gas-phase dissociative electron attachment e⁻ + MoCl4(NMe2) → MoCl3(NMe2)⁻ + Cl | r²SCAN-D4//ωB97X-D3(BJ) (remark: not checked against measurements) | reaction threshold energy from thermochemistry at 0 K 0.64 eV